With DFT-PBEsol, we obtain for CoPtAs (P4/nmm) a formation energy of -0.2 eV/atom.
Calculations on tetragonal VNiGe (P4/nmm) with MS-PBEl (remark: doubtful: it includes the strain energy of another functional's geometry) yield a formation energy of -0.4 eV/atom.
With DFT-PBEsol, we obtain for HgMg7S6Se2 (P3m1) a formation energy of -1.2 eV/atom.
Calculations on tetragonal Co7CuN2 (P4/mmm) with DFT-PBEsol yield a formation energy of 0.0 eV/atom.
In experiments on WB (I41/amd), the formation enthalpy is -17 kcal/mol (298 K). With optPBE-vdW, we obtain for α-WB a formation energy of -0.3 eV/atom.
Calculations on monoclinic In3BP2Sb2 (Cm) with DFT-PBEsol yield a formation energy of 0.2 eV/atom.
Calculations on monoclinic Pd2Au3In2 (C2/m) with DFT-PBEsol yield a formation energy of -0.3 eV/atom.
Calculations on rhombohedral Ta2CoNiSi2 (R-3m) with RPA@r2SCAN yield a formation energy of 0.0 eV/atom.
With DFT-PBEsol, we obtain for SrAuP (P-6m2) (remark: doubtful: it includes the strain energy of another functional's geometry) a formation energy of -0.9 eV/atom.
Calculations on hexagonal Ca4Nb2O9 (P63/m) with SevenNet-l3i5 (machine-learned potential) yield a formation energy of -2.9 eV/atom.
With LAK, we obtain for YCoFeGe2 (I-4m2) (remark: doubtful: it includes the strain energy of another functional's geometry) a formation energy of -0.2 eV/atom.
With N12, we obtain for orthorhombic Ti3SnN (Cmcm) a formation energy of -1.1 eV/atom.
With SevenNet-l3i5 (machine-learned potential), we obtain for tetragonal Ta5Nb3 (P4/mmm) a formation energy of 0.0 eV/atom.
Calculations on tetragonal Co3B (I-42m) with DFT-PBEsol yield a formation energy of -0.2 eV/atom.
With DFT-r2SCAN, we obtain for tetragonal ScPd2Ni (P4/mmm) (ferromagnetic) (remark: doubtful: it includes the strain energy of another functional's geometry) a formation energy of -0.7 eV/atom.
With DFT-PBEsol, we obtain for ZrHfGaC (P3m1) a formation energy of -0.8 eV/atom.
Calculations on Hf2VB6 (P6/mmm) with DFT-r2SCAN yield a formation energy of -0.9 eV/atom.
Calculations on rhombohedral Hf2Pb2C (R-3m) with PET-MAD-S 1.6 (machine-learned potential) yield a formation energy of -0.5 eV/atom.
With DFT-PBEsol, we obtain for Ru8Ge (I4/mmm) a formation energy of 0.0 eV/atom.
With RPA@PBEsol, we obtain for orthorhombic ZrRhPdAg (Pmmm) (remark: doubtful: it includes the strain energy of another functional's geometry) a formation energy of -0.6 eV/atom.
With SOGGA11, we obtain for tetragonal MgCd3Ta2Pd18 (I4mm) (remark: doubtful: it includes the strain energy of another functional's geometry) a formation energy of -0.4 eV/atom.
With DFT-HSE06, we obtain for tetragonal Ca4Ag4Bi3Sb (I4mm) a formation energy of -0.7 eV/atom.
Calculations on trigonal Ru2IrO6 (P-3m1) with DFT-PBEsol yield a formation energy of -0.8 eV/atom.
Calculations on MgYAu2 (P4/mmm) with DFT-PBEsol yield a formation energy of -0.7 eV/atom.